First-principles data

formula & space group & case & theory & conduction band minimum below the vacuum level [eV] \\
\hline
Na$_{3}$CoO$_{2}$(100) surface & P4$_{2}$/mnm, #136 & film thickness 13.9 Å & LDA & 1.97 \\
Rb2ZrCl2I4 & C2/m & (001) surface, 6.4 Å film & HSE06 & 3.53 \\